DFT results

PET-MAD, by classical dynamics at 300 K predicts that orthorhombic strontium tin sulfide (Sr3SnS) (space group #62) (temperature: 1200) has a coefficient of linear thermal expansion (CLTE) at 300 K from MD simulations using a universal machine-learning potential of 14.7 ppm/K.